DFT results

Compound & System & Functional & Remark & Initial-state O 1s binding-energy shift (relative to its element's mean in the defect-free film) [eV] & Initial-state O 1s binding-energy shift (relative to the same atom without the defect) [eV] \\
\hline
amorphous form of InGaZnO$_4$ & O atom (bonded to 1 In, 1 Ga and 2 Zn; 2.81 Å from the defect) at an O vacancy holding one H (charge -1; as H on metal; the missing O was bonded to 1 In and 3 Zn; nearest metals In at 1.4 Å, Zn at 2.2 Å, Zn at 2.4 Å, Zn at 3.0 Å and In at 3.2 Å) & r²SCAN & not checked against measurements; a learned potential made the glass; metals trap two of the electrons, and in HSE06 such forms are almost never as stable as charge +1; includes a lasting rearrangement of the glass; without the cell's charged background, about 0.2 eV higher per unit of positive charge; with the core hole its sign may differ & 0.18 & 0.15 \\
amorphous multicomponent oxide with In, Ga and Zn cations in a mole ratio of 1:3:6 & O atom (of a hydroxyl; neighbours Zn at 1.97 Å (which has 4 O), In at 2.15 Å (5 O); H at 0.970 Å; 0.97 Å from the defect) at interstitial H (charge +1; as a hydroxyl; nearest metals Zn at 2.5 Å, In at 2.5 Å, Zn at 2.8 Å, In at 2.8 Å and Zn at 2.8 Å) & r²SCAN & not checked against measurements; a learned potential made the glass; without the cell's charged background, about 0.2 eV higher per unit of positive charge; with the core hole its sign may differ & 0.14 & 0.83 \\